ZrPt₃S₃Se₅ in Pm, no. 6 by PET-OMAD-S+D3(BJ) (machine-learned potential) (remark: doubtful: it relaxed to a cell whose proportions differ from the given one's by over 8%) => V/N 19.0 Å³ per atom
LuNiSiN in P4/nmm, no. 129 by r²SCAN => V/N 12.9 Å³ per atom
ordered AlP₀.₅As₀.₅ in P3m1, no. 156 by GFN1-xTB (tight binding) => V/N 21.4 Å³ per atom
LaBi2O4Br in P4/mmm, -0.8% uniaxial strain along [100] by r²SCAN => V/N 18.5 Å³ per atom
CaZnC₂N₄ in R3̄m, no. 166, 2/2 superlattice by PET-OMat-S (machine-learned potential) => V/N 12.9 Å³ per atom
Hf₂AlN MAX phase by r2SCAN+rVV10 => V/N 15.5 Å³ per atom
ordered InP₀.₆As₀.₂Sb₀.₂ in Cm, no. 8, biaxial ε∥ = +0.75%, (001) plane by GFN1-xTB (tight binding) => V/N 28.3 Å³ per atom
Hf2TiS4Se2 in P3m1 by r2SCAN+D3(BJ) => V/N 22.3 Å³ per atom